DFT results

Crystal & Case & Functional & Remark & Surface stress along the cell's 5.27 Å edge (positive if tensile) [N/m] & Surface stress perpendicular to the cell's 5.27 Å edge (positive if tensile) [N/m] & Magnitude of the shear surface stress along the cell's 5.27 Å edge [N/m] \\
\hline
isolated slab with 6 metal-atom layers built from bulk ferroelectric Pca21 ZrO$_2$ in the (011) orientation & polar axis: c, cell area: 38 Å², adsorbed H$_2$O: 3 per face, H⁺ moved from positive to negative face: 1 & r²SCAN+rVV10 & not checked against measurements & -0.61 & 0.70 & 0.07 \\
free-standing Hf$_{0.5}$Zr$_{0.5}$O$_2$ slab (parent phase: monoclinic P21/c, orientation: (110), cation layers: 16) & Hf/Zr/Hf/Zr plane sequence, bare faces & r²SCAN+rVV10 & not checked against measurements & -2.42 & 1.64 & 0.25 \\